monoclinic K₂ScTe₄Y (P2/m) / r2SCAN (remark: doubtful) / me*: 0.64 m_0
tetragonal I₄K₂Te (I4/mmm) / PBEsol / me*: 0.42 m_0
trigonal C₄Si₃Ti (P3m1) / LDA / me*: 0.99 m_0
orthorhombic CsKSiTe₄Zn (I222) / mBJ / me*: 0.47 m_0
BaYSe2F (P4/mmm) / rev-vdW-DF2 / me*: 0.31 m_0
tetragonal GeMnNa₂S₄ (I4̄) / HISS / me*: 1.01 m_0
orthorhombic CsF₇InLu (Amm2) / r2SCAN / me*: 0.60 m_0
tetragonal Ag₂Cl₄Zn (I4̄2m) / r2SCAN / me*: 0.39 m_0
Zn2TiPbO6 (R3) / WC / me*: 0.36 m_0
YCd2SbO6 (R3) / r2SCAN+rVV10 / me*: 0.30 m_0
monoclinic LaNbO₆Sr₂ (C2/m) / vdW-DF-cx (remark: doubtful) / me*: 0.85 m_0
tetragonal AgAl₃P₂Se₂ (P4̄m2) / r2SCAN / me*: 0.40 m_0
BaSrZn2O4 (Pmn21) / LDA / me*: 0.32 m_0
Cu2CrS4 (I-42m) / rev-vdW-DF2+U / me*: 1.76 m_0
monoclinic AlGa₂P₂Sb (Cm) / TASK / me*: 0.26 m_0
tetragonal AgBeCuSnTe₄ (I4̄) / HSE06 / me*: 0.22 m_0
tetragonal AgO₄PbSc (I4̄) / r2SCAN / me*: 0.66 m_0
rhombohedral Br₄FLi₅ (R3̄m) / AM05 / me*: 0.59 m_0
orthorhombic HfO₈Si₂Sn (Cmmm) / PBEsol / me*: 0.38 m_0
SrCa2TeO6 (R-3) / r2SCAN / me*: 0.50 m_0
tetragonal Be₂GeP₄Sn (I4̄) / TASK / me*: 0.32 m_0
monoclinic HLaTe₂ (P2₁/m) / r2SCAN / me*: 0.95 m_0
Li4ZnAs2 (R-3m) / r2SCAN / me*: 0.54 m_0
Cd2Pb2SnS5 (R3m) / PBEsol+U (remark: doubtful) / me*: 0.19 m_0
monoclinic AlCl₆Lu (C2) / r2SCAN+D3(BJ)-ATM+SOC / me*: 1.23 m_0
monoclinic Cl₃CsPd (C2/m) / LDA / me*: 2.33 m_0
monoclinic BaS₂Sn (P2₁/m) / r2SCAN / me*: 0.65 m_0
GaBNAs (P-6m2) / LDA (remark: doubtful: the gap is so narrow that the bands may be inverted) / me*: 0.10 m_0
trigonal SeTeZn₂ (P3m1) / r2SCAN / me*: 0.13 m_0
BeZnS2 (Cm) / SG4 (remark: doubtful) / me*: 0.40 m_0
Y4Te3Se2S2 (C2) / r2SCAN+D3(BJ)-ATM / me*: 0.47 m_0
trigonal Ca₂MgSe₃ (P3̄m1) / LDA / me*: 0.39 m_0